Calculated properties

LC-ωPBE-D3(BJ)/SMD//B3LYP-D4 with no outer waters predicts that the aqueous conversion of [CuBr(H2O)4]⁺ (square pyramidal, doublet) to [CuBr(H2O)3]⁺ (square planar, doublet) (balanced by liquid water) (remark: not checked against measurements) has a standard Gibbs free energy change at 25 °C of 11.6 kJ mol⁻¹. ωB97M-V/SMD//B3LYP-D4 with no outer waters gives the aqueous conversion of [Ti(C2O4)2(OH)2]²⁻ (distorted octahedral, singlet, ligand bound by 4 carboxyl O) to [TiO(C2O4)2]²⁻ (square pyramidal, singlet, ligand bound by 4 carboxyl O) (balanced by liquid water; ligand, in any protonation state: oxalate) (remark: not checked against measurements) a standard Gibbs free energy change at 25 °C of 13.2 kJ mol⁻¹. r2SCAN-D4/SMD//B3LYP-D4 with no outer waters gives the aqueous conversion of [TiF(OH)3(H2O)2] (distorted octahedral, singlet) to [TiF(OH)3] (tetrahedral, singlet) (balanced by liquid water) (remark: not checked against measurements) a standard Gibbs free energy change at 25 °C of -0.4 kJ mol⁻¹. r2SCAN-D4/SMD//B3LYP-D4 with no outer waters gives the aqueous conversion of [MoO3(C2H3O2)]⁻ (tetrahedral, singlet, ligand bound by 1 carboxyl O) to [MoO3(C2H3O2)(H2O)]⁻ (octahedral, singlet, ligand bound by 2 carboxyl O) (balanced by liquid water; ligand, in any protonation state: acetate) (remark: not checked against measurements) a standard Gibbs free energy change at 25 °C of 2.9 kJ mol⁻¹. r2SCAN-D4/SMD//B3LYP-D4 with no outer waters gives the aqueous conversion of [WO3(H3SiO4)]⁻ (tetrahedral, singlet, ligand bound by 1 O, protonated at O ×3) to [WO2(H3SiO4)(OH)2(H2O)]⁻ (octahedral, singlet, ligand bound by 1 O, protonated at O ×3) (balanced by liquid water; ligand, in any protonation state: silicate) (remark: not checked against measurements) a standard Gibbs free energy change at 25 °C of 16.2 kJ mol⁻¹. r2SCAN-D4/SMD//B3LYP-D4 with no outer waters gives the aqueous conversion of [Ge(H2O)4]²⁺ (distorted seesaw, singlet) to [Ge(H2O)3]²⁺ (trigonal pyramidal, singlet) (balanced by liquid water) (remark: not checked against measurements) a standard Gibbs free energy change at 25 °C of 10.9 kJ mol⁻¹. r2SCAN-D4/SMD//B3LYP-D4 with no outer waters predicts that the aqueous conversion of [TiO(C2H3O2)2(H2O)2] (distorted pentagonal bipyramidal, singlet, ligand bound by 4 carboxyl O) to [Ti(C2H3O2)2(OH)2] (octahedral, singlet, ligand bound by 4 carboxyl O) (balanced by liquid water; ligand, in any protonation state: acetate) (remark: not checked against measurements) has a standard Gibbs free energy change at 25 °C of 0.5 kJ mol⁻¹. r2SCAN-D4/SMD//B3LYP-D4 with no outer waters gives the aqueous conversion of [Pb(C3H2O4)(H2O)3] (distorted seesaw, singlet, ligand bound by 1 carboxyl O) to [Pb(C3H2O4)(H2O)] (trigonal pyramidal, singlet, ligand bound by 2 carboxyl O) (balanced by liquid water; ligand, in any protonation state: malonate) (remark: not checked against measurements) a standard Gibbs free energy change at 25 °C of -4.5 kJ mol⁻¹. ωB97M-V/SMD//B3LYP-D4 with 12 explicit outer waters and a learned potential's vibrations gives the aqueous conversion of [Ce(SO4)2(H2O)5] (capped square antiprismatic, singlet, ligand bound by 4 sulfuryl O) to [Ce(SO4)2(H2O)6] (capped square antiprismatic, singlet, ligand bound by 3 sulfuryl O) (balanced by liquid water; ligand, in any protonation state: sulfate) (remark: not checked against measurements; unsure by about 10 kJ/mol) a standard Gibbs free energy change at 25 °C of 24.0 kJ mol⁻¹. r2SCAN-D4/SMD//B3LYP-D4 with no outer waters predicts that the aqueous conversion of [Co(C2H8N2)2(H2O)2]²⁺ (octahedral, quartet, ligand bound by 4 amine N) to [Co(C2H8N2)2(H2O)]²⁺ (square pyramidal, doublet, ligand bound by 4 amine N) (balanced by liquid water; ligand, in any protonation state: ethylenediamine) (remark: not checked against measurements) has a standard Gibbs free energy change at 25 °C of -5.1 kJ mol⁻¹. PBE0-D3(BJ)/SMD//B3LYP-D4 with no outer waters gives the aqueous conversion of [Al(C2H5O7P2)(H2O)4] (octahedral, singlet, ligand bound by 2 phosphoryl O, protonated at alcohol O and phosphoryl O) to [Al(C2H6O7P2)(OH)(H2O)3] (octahedral, singlet, ligand bound by 2 phosphoryl O, protonated at alcohol O and phosphoryl O ×2) (balanced by liquid water; ligand, in any protonation state: 1-hydroxyethane-1,1-diphosphonate) (remark: not checked against measurements) a standard Gibbs free energy change at 25 °C of 5.8 kJ mol⁻¹. LC-ωPBE-D3(BJ)/SMD//B3LYP-D4 with no outer waters predicts that the aqueous conversion of [Sc(H3SiO4)(H2O)5]²⁺ (octahedral, singlet, ligand bound by 1 O, protonated at O ×3) to [Sc(H3SiO4)(H2O)6]²⁺ (capped trigonal prismatic, singlet, ligand bound by 1 O, protonated at O ×3) (balanced by liquid water; ligand, in any protonation state: silicate) (remark: not checked against measurements) has a standard Gibbs free energy change at 25 °C of 18.8 kJ mol⁻¹. PBE0-D3(BJ)/SMD//B3LYP-D4 with no outer waters predicts that the aqueous conversion of [Fe(C4H4O6)(H2O)4]⁺ (octahedral, sextet, ligand bound by 1 alcohol O and 1 carboxyl O, protonated at alcohol O and carboxyl O) to [Fe(C4H4O6)(H2O)3]⁺ (octahedral, sextet, ligand bound by 1 alcohol OH and 2 carboxyl O, protonated at alcohol O and coordinated alcohol O) (balanced by liquid water; ligand, in any protonation state: L-tartrate) (remark: not checked against measurements) has a standard Gibbs free energy change at 25 °C of 10.0 kJ mol⁻¹. ωB97M-V/SMD//B3LYP-D4 with 12 explicit outer waters and a learned potential's vibrations gives the transformation of the [TiF(OH)3(H2O)2] octahedron into the [TiF(OH)3(H2O)] trigonal bipyramid in water (spin multiplicity 1 for both) (reaction balanced with liquid water) (remark: not checked against measurements; unsure by about 10 kJ/mol) a standard Gibbs free energy change at 25 °C of 1.0 kJ mol⁻¹. PBE0-D3(BJ)/SMD//B3LYP-D4 with no outer waters predicts that the aqueous conversion of [Fe(NH3)2(OH)(H2O)3]²⁺ (octahedral, sextet) to [Fe(NH3)2(OH)(H2O)2]²⁺ (trigonal bipyramidal, sextet) (balanced by liquid water) (remark: not checked against measurements) has a standard Gibbs free energy change at 25 °C of 18.9 kJ mol⁻¹. PBE0-D3(BJ)/SMD//B3LYP-D4 with no outer waters gives the aqueous conversion of [Sn(C3H2O4)(OH)2(H2O)2] (octahedral, singlet, ligand bound by 2 carboxyl O) to [Sn(C3H3O4)(OH)3(H2O)2] (octahedral, singlet, ligand bound by 1 carboxyl O, protonated at carboxyl O) (balanced by liquid water; ligand, in any protonation state: malonate) (remark: not checked against measurements) a standard Gibbs free energy change at 25 °C of 13.0 kJ mol⁻¹. LC-ωPBE-D3(BJ)/SMD//B3LYP-D4 with no outer waters gives the aqueous conversion of [Ru(C6H5O7)(H2O)3] (octahedral, doublet, ligand bound by 1 alcohol O and 2 carboxyl O, protonated at carboxyl O) to [Ru(C6H5O7)(H2O)4] (octahedral, doublet, ligand bound by 1 alcohol O and 1 carboxyl O, protonated at carboxyl O) (balanced by liquid water; ligand, in any protonation state: citrate) (remark: not checked against measurements) a standard Gibbs free energy change at 25 °C of 37.7 kJ mol⁻¹. ωB97M-V/SMD//B3LYP-D4 with no outer waters gives the aqueous conversion of [In(C7H3NO4)(H2O)4]⁺ (pentagonal bipyramidal, singlet, ligand bound by 2 carboxyl O and 1 ring N) to [In(C7H3NO4)(H2O)3]⁺ (octahedral, singlet, ligand bound by 2 carboxyl O and 1 ring N) (balanced by liquid water; ligand, in any protonation state: dipicolinate) (remark: not checked against measurements) a standard Gibbs free energy change at 25 °C of 12.3 kJ mol⁻¹. r2SCAN-D4/SMD//B3LYP-D4 with no outer waters predicts that the aqueous conversion of [Mn(C3H4N2)(OH)(H2O)4]⁺ (distorted octahedral, sextet, ligand bound by 1 ring N, protonated at ring N) to [Mn(C3H3N2)(H2O)5]⁺ (octahedral, sextet, ligand bound by 1 ring N) (balanced by liquid water; ligand, in any protonation state: imidazole) (remark: not checked against measurements) has a standard Gibbs free energy change at 25 °C of 1.4 kJ mol⁻¹. ωB97M-V/SMD//B3LYP-D4 with no outer waters predicts that the aqueous conversion of [VOF3(H2O)]⁻ (distorted trigonal bipyramidal, doublet) to [VOF3(H2O)2]⁻ (octahedral, doublet) (reaction balanced with liquid water) (remark: not checked against measurements) has a standard Gibbs free energy change at 25 °C of 11.8 kJ mol⁻¹. r2SCAN-D4/SMD//B3LYP-D4 with no outer waters gives the aqueous conversion of [NbO(C3H2O4)(OH)(H2O)2] (distorted octahedral, singlet, ligand bound by 2 carboxyl O) to [NbO(C3H3O4)(OH)2(H2O)2] (octahedral, singlet, ligand bound by 1 carboxyl O, protonated at carboxyl O) (balanced by liquid water; ligand, in any protonation state: malonate) (remark: not checked against measurements) a standard Gibbs free energy change at 25 °C of -2.6 kJ mol⁻¹. PBE0-D3(BJ)/SMD//B3LYP-D4 with no outer waters gives the aqueous conversion of [Sb(SO4)(OH)(H2O)2] (seesaw, singlet, ligand bound by 1 sulfuryl O) to [Sb(HSO4)(OH)2(H2O)] (seesaw, singlet, ligand bound by 1 sulfuryl O, protonated at sulfuryl O) (balanced by liquid water; ligand, in any protonation state: sulfate) (remark: not checked against measurements) a standard Gibbs free energy change at 25 °C of -2.6 kJ mol⁻¹. ωB97M-V/SMD//B3LYP-D4 with no outer waters predicts that the aqueous conversion of [Zr(NH2O)(OH)3(H2O)2] (distorted pentagonal bipyramidal, singlet, ligand bound by 1 O on N and 1 amine N) to [Zr(NH2OH)(OH)4] (trigonal bipyramidal, singlet, ligand bound by 1 O on N, protonated at amine N) (balanced by liquid water; ligand, in any protonation state: hydroxylamine) (remark: not checked against measurements) has a standard Gibbs free energy change at 25 °C of 5.1 kJ mol⁻¹. PBE0-D3(BJ)/SMD//B3LYP-D4 with no outer waters predicts that the aqueous conversion of [Zn(CH3S)(H2O)4]⁺ (distorted trigonal bipyramidal, singlet, ligand bound by 1 thiol S) to [Zn(CH3S)(H2O)3]⁺ (tetrahedral, singlet, ligand bound by 1 thiol S) (balanced by liquid water; ligand, in any protonation state: methanethiolate) (remark: not checked against measurements) has a standard Gibbs free energy change at 25 °C of -8.0 kJ mol⁻¹.